Calculated properties

1. ZnSe (F-43m) with In on 6.25% of the Zn sites (1.4×10²¹ cm⁻³), periodic array of neutral dopants, at the undoped r2SCAN lattice, no spin-orbit coupling: TASK on r²SCAN geometries (remark: not checked against measurements; its carriers are neither clearly free nor bound) calculated band center of the majority-spin In s states within the gap relative to E_VBM 2.46 eV, calculated bottom of the majority-spin In s level in the gap above the valence band edge 2.23 eV, calculated upper band edge of the in-gap In s level (majority spin) above the VB edge 2.52 eV, percent occupancy of the majority-spin In s level in the forbidden gap 100 %, share on In of the majority-spin In s level in the gap 33 %